Computed values

HfNb2Te6 in C2/m
functional: r2SCAN+rVV10
calculated band gap with spin-orbit coupling: 0.00 eV

BaZn(CO3)F2 in P63/m, (0001) surface plane, F-terminated, with Ba beneath, from the bulk band edges
functional: DFT-HSE06
electron affinity: -0.07 eV

SrVHTeO6 in P21/c, (100) surface, ending in O over VO
functional: DFT-r2SCAN
outer atoms move out from slab middle (O): -0.06 Å

PtSi3P2 in P1, V_Si, Wyckoff position 1a (0.2, 0.74, 0.84)
functional: r2SCAN with HSE06 band edges
remark: further charges may be stable
transition level above valence band (+2/0): 0.06 eV
transition level below conduction band (+2/0): 0.96 eV
transition level above valence band (0/-1): 0.45 eV
transition level below conduction band (0/-1): 0.57 eV
transition level above valence band (-1/-2): 0.86 eV
transition level below conduction band (-1/-2): 0.16 eV

laurionite-type lead hydroxyiodide, V_I, reservoirs: phases into which the host would decompose
functional: r2SCAN with HSE06 band edges
formation energy with Fermi level in mid gap: 0.52 eV

MgCd7Te8 in F-43m, Al_Mg
functional: DFT-HSE06
transition level above valence band (+1/0): 1.74 eV
transition level below conduction band (+1/0): 0.02 eV

C10H12Br4N2Pb in C2/m, (010) surface, ending in half a plane of Br over 4 H
functional: r2SCAN+rVV10
tensile surface stress averaged over directions: -0.1 N/m

VMoAs2 in Pmc21, (010) surface plane, As-terminated, with Mo beneath
functional: DFT-r2SCAN
work function: 4.87 eV

AgCd2AlS4 in I-42m, Mg_Al
functional: r2SCAN with HSE06 band edges
remark: further charges may be stable
unpaired electrons (charge 0): 1
unpaired electrons (charge -1): 0.00

BaLa2O4 in Pnma, O_i diffusion, ion charge: -2, path: the easiest that leads in all three directions
functional: r2SCAN on a learned potential's paths
migration barrier in all three directions: 1.19 eV

TiSnO4 in I41md, V_Sn
functional: DFT-HSE06
remark: further charges may be stable
transition level above valence band (+1/-4): 1.36 eV
transition level below conduction band (+1/-4): 2.08 eV

Sr2BiInSe5 in Cmc21, (010) surface, ending in Se over Se
functional: r2SCAN+rVV10
outer atoms move out from slab middle (Se): -0.10 Å

barytocalcite barium calcium carbonate, N_O, crystallographic site 4f, (x, y, z) = (0.35, 0.54, 0.11)
functional: r2SCAN with HSE06 band edges
unpaired electrons (charge +1): 0.00
unpaired electrons (charge 0): 1
unpaired electrons (charge -1): 0.00

h-BN in P63/mmc, Fe on B's site, in the growth that favours it most
functional: r2SCAN+rVV10 with HSE06 band edges
formation energy with Fermi level in mid gap: 4.22 eV

2H-molybdenum ditelluride, I_Te
functional: r2SCAN+rVV10 with HSE06 band edges
unpaired electrons (charge +1): 0.00
unpaired electrons (charge 0): 1

IrSbTe in P213, N_Te
functional: r2SCAN with HSE06 band edges
remark: further charges may be stable
unpaired electrons (charge +3): 0.00
unpaired electrons (charge +1): 0.00
unpaired electrons (charge 0): 1
unpaired electrons (charge -1): 0.00